the BaO2Sr(11-20) surface [R-3m] (7.6 Å slab) was studied in GGA-PBE, where its surface energy equals 0.8 J/m2.